Calculated properties

At the r2SCAN+rVV10 level, C$_6$H$_4$ClNO$_2$ in P-1 (under an applied pressure of 4.5 GPa) shows a hole effective mass (harmonic mean over directions) of 2.365 m₀.
According to PBEsol+D3(BJ), Cd1 K1 O2 Rb1 in I4mm ((001)-plane biaxial strain: -3%) has a hole effective mass (harmonic mean over directions) of 1.718 m₀, an energy difference ΔE with respect to the unstrained lattice of 6.103 meV per atom and a mean in-plane normal stress in the tension-positive convention of -1.597 GPa.
At the LDA level, Co1 I3 in C2/m shows a hole effective mass (harmonic mean over directions) of 1.270 m₀.
According to mBEEF, Ac1 Fe1 H6 K1 in P3m1 (remark: doubtful: it relaxed to a cell whose proportions differ from the given one's by over 8%) has a hole effective mass (harmonic mean over directions) of 9.112 m₀.
According to r²SCAN, MgCd2Cl6 in C2/m (on the lattice of MgZn2Cl6) (remark: doubtful) has a hole effective mass (harmonic mean over directions) of 2.260 m₀.
At the r2SCAN+D3(BJ) level, C$_8$H$_7$ClO$_2$Ru in P-1 (remark: doubtful) shows a hole effective mass (harmonic mean over directions) of 8.059 m₀.
At the r²SCAN level, In2 N4 Sc1 Y1 in I-4m2 (in the unit cell of YScGa$_2$N$_4$) shows a hole effective mass (harmonic mean over directions) of 0.787 m₀ and a median of the optical transition energies of 6.358 eV.
At the HSE06 level, In6AlPSb6 in Imm2 (remark: doubtful: the gap is so narrow that the bands may be inverted) shows a hole effective mass (harmonic mean over directions) of 0.219 m₀.
According to r²SCAN, As2 B1 Ga2 P1 in Imm2 (biaxially strained by +3% in the (001) plane, cell otherwise fixed) has a hole effective mass (harmonic mean over directions) of 0.167 m₀, an energy difference ΔE with respect to the unstrained lattice of 20.96 meV per atom and a mean in-plane normal stress in the tension-positive convention of 5.645 GPa.
At the PBEsol level, half-Heusler TiPtGe in F-43m (+1.2% biaxial strain in the (110) plane) shows a hole effective mass (harmonic mean over directions) of 0.637 m₀, an energy difference ΔE with respect to the unstrained lattice of 3.852 meV per atom and a mean in-plane normal stress in the tension-positive convention of 3.195 GPa.
At the r2SCAN+rVV10 level, Ge2SeTe in P21/m shows a hole effective mass (harmonic mean over directions) of 0.189 m₀.
At the PBEsol level, CsSrBi in P4/nmm (at 3 GPa) shows a hole effective mass (harmonic mean over directions) of 0.632 m₀, a modulus of rigidity (Hill average) of 5.53 GPa, a modulus of elasticity (Hill average) of 15.51 GPa, an elastic tensor component C$_{11}$ of 38.45 GPa and an elastic tensor component C$_{12}$ of 18.02 GPa.
According to r²SCAN, ordered Sr$_{0.5}$Ca$_{0.5}$O in R-3m ((0001)-plane biaxial strain: -2%) has a hole effective mass (harmonic mean over directions) of 0.918 m₀, an energy difference ΔE with respect to the unstrained lattice of 8.886 meV per atom and a mean in-plane normal stress in the tension-positive convention of -4.486 GPa.
According to TM, Ca2 Si1 Te4 in P2$_1$/m has a hole effective mass (harmonic mean over directions) of 0.417 m₀.
At the r²SCAN level, Ag2 Ge1 S2 Te1 in Cmc2$_1$ shows a hole effective mass (harmonic mean over directions) of 0.231 m₀.
At the mTASK level, ZnTlN3O6 in R3 (remark: doubtful) shows a hole effective mass (harmonic mean over directions) of 1.526 m₀.